Simulation summary

| Formula | Case | Functional | Remark | Aluminum Bader charge [e] |
|---|---|---|---|---|
| Al on Ti's site in a stack of amorphous ZrO2 between TiN(001) electrodes with 5.2 more O per nm² | in the electrode's outer plane at interface 1, at a site bonded to 5 N + 1 O, 8.6×10¹³ per cm² | HSE06 | one site in one model | 2.53 |